Simulation summary

crystal & space group & theory & result & observed \\
\hline
Ir5Al & Cmmm & r2SCAN & ω$_{p}$ 4.50 eV; rms band velocity at the Fermi level 3.70 ×10⁵ m/s; bulk resistivity × electron mean free path 9.85 ×10⁻¹⁶ Ω m²; minimum plasma energy ħω_p 3.45 eV; largest principal plasma frequency 5.03 eV; ρλ product along the best axis 8.07 ×10⁻¹⁶ Ω m² & - \\
tetragonal Co1 Ir6 Ru1 & P4/mmm, #123 & r2SCAN & heat of formation -0.02 eV atom⁻¹ & - \\
tetragonal Fe1 Ir4 Si3 Y2 & P$\bar{4}$m2, #115 & r2SCAN & heat of formation -1.03 eV atom⁻¹ & - \\
tetragonal Ba2 Bi1 In3 Pd4 & P$\bar{4}$m2, #115 & r2SCAN & ω$_{p}$ 3.79 eV; rms band velocity at the Fermi level 5.79 ×10⁵ m/s; bulk resistivity × electron mean free path 20.6 ×10⁻¹⁶ Ω m²; minimum plasma energy ħω_p 2.18 eV; largest principal plasma frequency 4.37 eV; ρλ product along the best axis 15.4 ×10⁻¹⁶ Ω m² & - \\
CaO2 & Pna21 & r2SCAN shifted to the HSE06 gap & index of refraction for a-polarized light (589 nm) 1.74; refractive index along the b axis at 589 nm 1.73; refractive index for 589 nm light polarised parallel to the c-axis 1.82 & CaO2 (tetragonal, I4/mmm): refractive index 1.895 (at 589 nm) \\
triclinic C$_{14}$H$_{17}$NO & P$\bar{1}$, #2 & r2SCAN+rVV10 & electron effective mass 6.90 m₀ & - \\
LaMnGe2 & Cmcm & r2SCAN & lanthanum 5d density of states at the Fermi energy per eV per lanthanum atom 0.43; lanthanum 4f density of states at the Fermi energy per eV per lanthanum atom 0.077; manganese 3d density of states at the Fermi energy per eV per manganese atom 0.37; germanium 4s density of states at the Fermi energy per eV per germanium atom 0.065; germanium 4p density of states at the Fermi energy per eV per germanium atom 0.19 & - \\
witherite (BaCO$_{3}$) & Pnma, #62 & r2SCAN & energy separation ΔE to the next valence band 0.00 eV & - \\
Ba4OS3 & Pmm2 & r2SCAN+rVV10 & calculated density 4.55 g/cm^3 & - \\
trigonal Cl6 Cs1 Na1 Pa1 & P$\bar{3}$1c, #163 & r2SCAN+rVV10 & site-projected magnetic moment of Pa 0.93 μB & - \\
monoclinic Cd1 Na2 O4 Pt1 & P2/m, #10 & HSE06 & computed direct gap E$_{g}$^dir 2.80 eV; computed electronic band gap E$_{g}$ with SOC included 2.32 eV; computed minimum vertical band gap in the presence of SOC 2.81 eV & - \\
rhombohedral Ag2 Ba1 La2 Sn2 & R$\bar{3}$m, #166 & r2SCAN & ε′(633 nm) 6.9; imaginary part of the dielectric function at 633 nm 27 & - \\
cherepanovite (RhAs) & - & r2SCAN & average Rh Bader charge -0.09 e; average As Bader charge 0.09 e & - \\
orthorhombic Ga3 Ir2 Ni3 & Cmmm, #65 & r2SCAN & ω$_{p}$ 3.72 eV; rms band velocity at the Fermi level 3.75 ×10⁵ m/s; bulk resistivity × electron mean free path 14.6 ×10⁻¹⁶ Ω m²; minimum plasma energy ħω_p 3.29 eV; largest principal plasma frequency 3.94 eV; ρλ product along the best axis 12.4 ×10⁻¹⁶ Ω m² & - \\
monoclinic Li2 S3 Te1 & P2$_{1}$/c, #14 & r2SCAN & electron effective mass 0.29 m₀ & - \\
Rb2USe2S2 & Immm & r2SCAN+rVV10 & occupied Se 4p band center relative to the valence band maximum -1.89 eV; S 3p orbital occupancy per atom 4.5; occupied S 3p band center relative to the valence band maximum -1.77 eV & - \\
Hf8C5 & R-3m & r2SCAN & ε″ (interband, 3 eV) 9.9; ε″ (interband, 5 eV) 7.3 & - \\
Ba2Au4GeSi3 & P-4m2 & r2SCAN & ε″ (interband, 0.5 eV) 63; ε″ (interband, 0.75 eV) 32; ε″ (interband, 1 eV) 21; ε″ (interband, 1.25 eV) 18; ε″ (interband, 1.5 eV) 18; ε″ (interband, 2 eV) 13 & - \\
tetragonal Ba1 S2 Se1 Zr1 & P4/mmm, #123 & r2SCAN + spin-orbit coupling & depth of the split-off band below the valence-band maximum 0.13 eV; spin splitting ΔE$_{VB}$ 0.00 meV; k-linear spin-splitting coefficient of the valence band 0.00 eV Å; Δ$_{SO}$ (conduction band) 0.063 eV; energy separation of the spin-split conduction bands 0.00 meV & - \\
monoclinic Au2 Ga3 Y1 & C2/m, #12 & r2SCAN & single-crystal elastic constant C11 146 GPa; single-crystal elastic constant C12 84.3 GPa; single-crystal elastic constant C13 67.3 GPa; single-crystal elastic constant C22 150 GPa; single-crystal elastic constant C23 76.4 GPa; single-crystal elastic constant C33 134 GPa & - \\
hexagonal Co3 La1 Si2 & P6/mmm, #191 & r2SCAN & K$_{0}$ 164 GPa & - \\
orthorhombic Co5 Ga1 Y5 & Cmcm, #63 & r2SCAN & elastic shear modulus 28.5 GPa; tensile modulus 76.3 GPa; Poisson's ratio (μ) 0.34; calculated density 6.16 g/cm^3; inverse volume compressibility 76.3 GPa; A^U 0.22 & - \\
triclinic C$_{11}$H$_{14}$N$_{2}$O$_{4}$ & P$\bar{1}$, #2 & r2SCAN & r2SCAN band gap before spin-orbit correction 1.98 eV & - \\
NiPtO2 & R-3m & r2SCAN+U & ω$_{p}$ 5.84 eV; rms band velocity at the Fermi level 6.48 ×10⁵ m/s; bulk resistivity × electron mean free path 10.8 ×10⁻¹⁶ Ω m²; minimum plasma energy ħω_p 4.55 eV; largest principal plasma frequency 6.38 eV; ρλ product along the best axis 10.2 ×10⁻¹⁶ Ω m² & - \\
monoclinic Ca1 O7 Si2 Zr1 & C2, #5 & r2SCAN + spin-orbit coupling & spin splitting ΔE$_{VB}$ 0.00 meV; energy separation of the spin-split conduction bands 0.00 meV & - \\
orthorhombic Ge1 Ir5 Sc2 & Pbam, #55 & r2SCAN & Ge 4p orbital occupancy per atom 2.9; germanium 4p band centre (filled states only, Fermi level at zero) -4.37 eV & - \\
rhombohedral Ni1 Rh2 Sc4 Zn1 & R$\bar{3}$m, #166 & r2SCAN & Sc–Ni nearest-neighbor distance 2.72 Å; Sc–Rh nearest-neighbor distance 2.74 Å; Sc–Zn nearest-neighbor distance 2.82 Å & - \\
RbCu2TaTe4 & Ama2 & r2SCAN+rVV10 & V/N 30.9 Å3/atom & - \\
monoclinic As1 Cd1 P1 Sn1 & Cc, #9 & GW (G₀W₀@r2SCAN) & computed direct gap E$_{g}$^dir 0.64 eV; renormalisation factor Z at the valence-band maximum 0.73; renormalisation factor Z at the conduction-band minimum 0.75; computed electronic band gap E$_{g}$ with SOC included 0.61 eV; computed minimum vertical band gap in the presence of SOC 0.61 eV & - \\
tetragonal Pt2 Sr1 Zn2 & I4/mmm, #139 & r2SCAN & K$_{0}$ 100 GPa & - \\
TlPm(SeO4)2 & C2/m & r2SCAN shifted to the HSE06 gap & refractive index along the b axis at 589 nm 1.72; refractive index at 589 nm for light polarized almost perpendicular to the bc plane 1.72; RI at 589 nm (6° from the c axis) 1.76 & - \\
orthorhombic Ce2 Cu1 Fr1 Se4 & Cmcm, #63 & r2SCAN+rVV10 & calculated density 6.17 g/cm^3; ΔH$_{f}$ (incl. SOC) -1.739 eV atom⁻¹ & - \\